{"formula": "nickel titanium chloride (NiTiCl6)", "sg": "R3, rhombohedral", "case": "2D sheet, N = 2 layers", "xc": "LDA", "net magnetization [μB per atom]": 0.25}